Computed values

When Rb2KYbF6 (P21/c, No. 14) is calculated with r2SCAN shifted to the HSE06 gap, the refractive index at long wavelengths is 1.36, the electronic permittivity is 1.85, the refractive index at 589 nm is 1.36, the birefringence at long wavelengths is 0.002, the birefringence at 589 nm is 0.002 and the Abbe number is 170. When Cs2SrGeCl6 (Fm-3m, No. 225) is calculated with r2SCAN+rVV10 shifted to the HSE06 gap, the refractive index at long wavelengths is 1.79, the electronic permittivity is 3.19, the refractive index at 589 nm is 1.83, the Abbe number is 26, the onset of direct absorption at 1 per μm is 4.66 eV and the calculated onset above band gap is 0.01 eV. We ran r2SCAN+U+rVV10 shifted to the HSE06 gap on ScCrCl6 (C2, No. 5) and found that its refractive index at long wavelengths is 1.90, its electronic permittivity is 3.63, its refractive index at 589 nm is 1.96, its birefringence at long wavelengths is 0.055, its birefringence at 589 nm is 0.064 and its Abbe number is 24. When SrBi2SnS6 (R3) is calculated with r2SCAN+rVV10 shifted to the HSE06 gap, the refractive index at long wavelengths is 2.93, the electronic permittivity is 8.61, the refractive index at 589 nm is 3.55, the birefringence at long wavelengths is 0.055, the birefringence at 589 nm is 0.094 and the onset of direct absorption at 1 per μm is 2.16 eV. When K4CdO3 (Cc, No. 9) is calculated with r2SCAN shifted to the HSE06 gap, the refractive index at long wavelengths is 1.75, the electronic permittivity is 3.05, the refractive index at 589 nm is 1.84, the birefringence at long wavelengths is 0.099, the birefringence at 589 nm is 0.148 and the onset of direct absorption at 1 per μm is 2.62 eV. When NiMnTeO6 (P42nm, No. 102) is calculated with r2SCAN+U shifted to the HSE06 gap, the refractive index at long wavelengths is 2.49, the electronic permittivity is 6.19, the refractive index at 589 nm is 2.78, the birefringence at long wavelengths is 0.109, the birefringence at 589 nm is 0.225 and the onset of direct absorption at 1 per μm is 1.83 eV. When EuSbO2Br (Cmcm, No. 63) is calculated with r2SCAN shifted to the HSE06 gap, the refractive index at long wavelengths is 2.10, the electronic permittivity is 4.42, the refractive index at 589 nm is 2.24, the birefringence at long wavelengths is 0.070, the birefringence at 589 nm is 0.082 and the onset of direct absorption at 1 per μm is 2.40 eV. We ran r2SCAN shifted to the HSE06 gap on Ba2TbO3Cl (P4/nmm, No. 129) and found that its refractive index at long wavelengths is 1.87, its electronic permittivity is 3.51, its refractive index at 589 nm is 1.91, its birefringence at long wavelengths is 0.031, its birefringence at 589 nm is 0.033 and its Abbe number is 41. We ran r2SCAN+U shifted to the HSE06 gap on Ra2La2MnW2O12 (R-3m, No. 166) and found that its refractive index at long wavelengths is 2.19, its electronic permittivity is 4.78, its refractive index at 589 nm is 2.29, its birefringence at long wavelengths is 0.080, its birefringence at 589 nm is 0.121 and its onset of direct absorption at 1 per μm is 2.73 eV. We ran r2SCAN+rVV10 shifted to the HSE06 gap on RbCdP (P63/mmc, No. 194) and found that its refractive index at long wavelengths is 2.78, its electronic permittivity is 7.74, its refractive index at 589 nm is 2.88, its birefringence at long wavelengths is 0.836, its birefringence at 589 nm is 0.726 and its onset of direct absorption at 1 per μm is 1.03 eV. We ran r2SCAN+rVV10 shifted to the HSE06 gap on Rb2MgPo2 (Ibam, No. 72) and found that its refractive index at long wavelengths is 2.20, its electronic permittivity is 4.84, its refractive index at 589 nm is 2.41, its birefringence at long wavelengths is 0.053, its birefringence at 589 nm is 0.071 and its onset of direct absorption at 1 per μm is 2.42 eV. When AsOF (Pna21, No. 33) is calculated with r2SCAN+rVV10 shifted to the HSE06 gap, the refractive index at long wavelengths is 1.72, the electronic permittivity is 2.95, the refractive index at 589 nm is 1.75, the birefringence at long wavelengths is 0.069, the birefringence at 589 nm is 0.077 and the Abbe number is 37. When InNbO3 (R-3, No. 148) is calculated with r2SCAN shifted to the HSE06 gap, the refractive index at long wavelengths is 2.37, the electronic permittivity is 5.62, the refractive index at 589 nm is 2.69, the birefringence at long wavelengths is 0.125, the birefringence at 589 nm is 0.167 and the onset of direct absorption at 1 per μm is 2.21 eV. When LiCa2CuN2 (P42/mnm, No. 136) is calculated with r2SCAN shifted to the HSE06 gap, the refractive index at long wavelengths is 2.45, the electronic permittivity is 5.99, the refractive index at 589 nm is 2.87, the birefringence at long wavelengths is 0.086, the birefringence at 589 nm is 0.359 and the onset of direct absorption at 1 per μm is 2.16 eV. When Gd2V2O7 (P-1, No. 2) is calculated with r2SCAN+U shifted to the HSE06 gap, the refractive index at long wavelengths is 2.08, the electronic permittivity is 4.32, the refractive index at 589 nm is 2.14, the birefringence at long wavelengths is 0.099, the birefringence at 589 nm is 0.128 and the onset of direct absorption at 1 per μm is 2.77 eV. We ran r2SCAN shifted to the HSE06 gap on KZn2AsH2 (P21/m, No. 11) and found that its refractive index at long wavelengths is 2.25, its electronic permittivity is 5.05, its refractive index at 589 nm is 2.39, its birefringence at long wavelengths is 0.146, its birefringence at 589 nm is 0.180 and its Abbe number is 12. When KUO2(SO4)(OH)·H2O (P21/c) is calculated with r2SCAN shifted to the HSE06 gap, the refractive index at long wavelengths is 1.68, the electronic permittivity is 2.82, the refractive index at 589 nm is 1.70, the birefringence at long wavelengths is 0.119, the birefringence at 589 nm is 0.117 and the Abbe number is 39. When Ba3GaBi3 (Cmce, No. 64) is calculated with r2SCAN+rVV10 shifted to the HSE06 gap, the refractive index at long wavelengths is 3.54, the electronic permittivity is 12.5, the refractive index at 589 nm is 3.83, the birefringence at long wavelengths is 0.194, the birefringence at 589 nm is 0.225 and the onset of direct absorption at 1 per μm is 0.81 eV. When NH4BF4 (Pnma) is calculated with r2SCAN+rVV10 shifted to the HSE06 gap, the refractive index at long wavelengths is 1.37, the electronic permittivity is 1.88, the refractive index at 589 nm is 1.38, the birefringence at long wavelengths is 0.009, the birefringence at 589 nm is 0.009 and the Abbe number is 140. When AgCuNp2O8 (P-1, No. 2) is calculated with r2SCAN shifted to the HSE06 gap, the refractive index at long wavelengths is 2.61, the electronic permittivity is 6.81, the birefringence at long wavelengths is 0.273, the birefringence at 589 nm is 1.484, the onset of direct absorption at 1 per μm is 1.98 eV and the calculated onset above band gap is 0.12 eV. When NaNiCo3O8 (C2/m, No. 12) is calculated with r2SCAN+U shifted to the HSE06 gap, the refractive index at long wavelengths is 2.46, the electronic permittivity is 6.05, the refractive index at 589 nm is 2.73, the birefringence at long wavelengths is 0.579, the birefringence at 589 nm is 0.786 and the onset of direct absorption at 1 per μm is 2.67 eV. We ran r2SCAN shifted to the HSE06 gap on Ba(XeF2)5(AsF6)2 (Fmmm, No. 69) and found that its refractive index at long wavelengths is 1.57, its electronic permittivity is 2.45, its refractive index at 589 nm is 1.59, its birefringence at long wavelengths is 0.218, its birefringence at 589 nm is 0.236 and its Abbe number is 42. We ran r2SCAN shifted to the HSE06 gap on alpha-dysprosium(III) sulfide and found that its refractive index at long wavelengths is 2.65, its electronic permittivity is 7.01, its refractive index at 589 nm is 2.87, its birefringence at long wavelengths is 0.034, its birefringence at 589 nm is 0.046 and its onset of direct absorption at 1 per μm is 2.10 eV. As measured, Dy2S3 (γ, Th3P4-defect structure, I-43d) has an electronic permittivity of 7.8. We ran r2SCAN shifted to the HSE06 gap on Ca3La3(BO3)5 (P63mc, No. 186) and found that its refractive index at long wavelengths is 1.79, its electronic permittivity is 3.19, its refractive index at 589 nm is 1.81, its birefringence at long wavelengths is 0.020, its birefringence at 589 nm is 0.021 and its Abbe number is 61. When Sr4Bi6Se13 (P21/m, No. 11) is calculated with r2SCAN shifted to the HSE06 gap + SOC, the refractive index at long wavelengths is 4.10, the electronic permittivity is 16.8, the refractive index at 589 nm is 3.95, the birefringence at long wavelengths is 1.150, the birefringence at 589 nm is 0.359 and the onset of direct absorption at 1 per μm is 0.52 eV. When vanadium dioxide (P1, No. 1) is calculated with r2SCAN+U shifted to the HSE06 gap, the refractive index at long wavelengths is 2.79, the electronic permittivity is 7.76, the refractive index at 589 nm is 3.47, the birefringence at long wavelengths is 0.128, the birefringence at 589 nm is 0.437 and the onset of direct absorption at 1 per μm is 1.94 eV. In the lab, VO2 (P21/c) shows a refractive index of 2.51 (at 630 nm) and an electronic permittivity of 9.7. When Ca2B8O13(OH)2 (P-1, No. 2) is calculated with r2SCAN shifted to the HSE06 gap, the refractive index at long wavelengths is 1.59, the electronic permittivity is 2.52, the refractive index at 589 nm is 1.60, the birefringence at long wavelengths is 0.049, the birefringence at 589 nm is 0.050 and the Abbe number is 86. When Pr2Mo4O15 (P-1) is calculated with r2SCAN shifted to the HSE06 gap, the refractive index at long wavelengths is 2.02, the electronic permittivity is 4.07, the refractive index at 589 nm is 2.07, the birefringence at long wavelengths is 0.058, the birefringence at 589 nm is 0.060 and the Abbe number is 27. We ran r2SCAN+rVV10 shifted to the HSE06 gap on BaAg2GeSe2S2 (C2, No. 5) and found that its refractive index at long wavelengths is 2.54, its electronic permittivity is 6.44, its refractive index at 589 nm is 2.74, its birefringence at long wavelengths is 0.169, its birefringence at 589 nm is 0.232 and its onset of direct absorption at 1 per μm is 2.56 eV. We ran r2SCAN shifted to the HSE06 gap on CsNH2 (P1) and found that its refractive index at long wavelengths is 1.64, its electronic permittivity is 2.68, its refractive index at 589 nm is 1.67, its birefringence at long wavelengths is 0.059, its birefringence at 589 nm is 0.088 and its Abbe number is 23. When InTaO3 (C2/m) is calculated with r2SCAN shifted to the HSE06 gap, the refractive index at long wavelengths is 2.32, the electronic permittivity is 5.36, the refractive index at 589 nm is 2.51, the birefringence at long wavelengths is 0.193, the birefringence at 589 nm is 0.330 and the onset of direct absorption at 1 per μm is 2.63 eV. When KTlBr2 (P4/mmm, No. 123) is calculated with r2SCAN+rVV10 shifted to the HSE06 gap, the refractive index at long wavelengths is 1.95, the electronic permittivity is 3.80, the refractive index at 589 nm is 2.04, the birefringence at long wavelengths is 0.005, the birefringence at 589 nm is 0.004 and the Abbe number is 14.